{"compound": "ordered Ba₀.₅Sr₀.₅Pd₂Sn", "space_group": "P-6m2", "method": "r²SCAN", "colour CIELAB (L*)": 74, "colour CIELAB (a*)": 4, "colour CIELAB (b*)": 9, "colour CIELAB (C*)": 10}
{"compound": "V₂Mo₃Al", "space_group": "C2/m", "method": "r²SCAN", "colour CIELAB (L*)": 81, "colour CIELAB (a*)": 1, "colour CIELAB (b*)": 1, "colour CIELAB (C*)": 2}
{"compound": "Ba₂Ag₄Sn₅", "space_group": "Immm", "method": "r²SCAN", "colour CIELAB (L*)": 82, "colour CIELAB (a*)": 1, "colour CIELAB (b*)": 2, "colour CIELAB (C*)": 2}
{"compound": "YCu9Si2", "space_group": "I41/amd", "method": "r²SCAN", "colour CIELAB (L*)": 79, "colour CIELAB (a*)": 3, "colour CIELAB (b*)": 3, "colour CIELAB (C*)": 4}
{"compound": "La₂AuZn₅", "space_group": "Cmcm", "method": "r²SCAN", "colour CIELAB (L*)": 82, "colour CIELAB (a*)": 1, "colour CIELAB (b*)": 2, "colour CIELAB (C*)": 2}
{"compound": "MgIr₂B₂", "space_group": "Fddd", "method": "r²SCAN", "colour CIELAB (L*)": 72, "colour CIELAB (a*)": 0.00, "colour CIELAB (b*)": 13, "colour CIELAB (C*)": 13}
{"compound": "Sr₂RhPd₃Ge₄", "space_group": "P-4m2", "method": "r²SCAN", "colour CIELAB (L*)": 82, "colour CIELAB (a*)": 0.00, "colour CIELAB (b*)": 12, "colour CIELAB (C*)": 12}
{"compound": "BaMgPd", "space_group": "Cmcm", "method": "r²SCAN+rVV10", "colour CIELAB (L*)": 76, "colour CIELAB (a*)": 2, "colour CIELAB (b*)": 1, "colour CIELAB (C*)": 2}
{"compound": "Y₆PTe₅", "space_group": "C2/m", "method": "r²SCAN+rVV10", "colour CIELAB (L*)": 53, "colour CIELAB (a*)": 9, "colour CIELAB (b*)": 4, "colour CIELAB (C*)": 9}
{"compound": "MgTa₂Ru₅B₂", "space_group": "P4/mbm", "method": "r²SCAN", "colour CIELAB (L*)": 78, "colour CIELAB (a*)": -2, "colour CIELAB (b*)": 0.00, "colour CIELAB (C*)": 2}
{"compound": "Y₁₀Si₃Sb₃", "space_group": "P-62m", "method": "r²SCAN", "colour CIELAB (L*)": 70, "colour CIELAB (a*)": 5, "colour CIELAB (b*)": -1, "colour CIELAB (C*)": 5}
{"compound": "SrTl", "space_group": "Pm-3m", "method": "r²SCAN", "colour CIELAB (L*)": 80, "colour CIELAB (a*)": 17, "colour CIELAB (b*)": -1, "colour CIELAB (C*)": 17}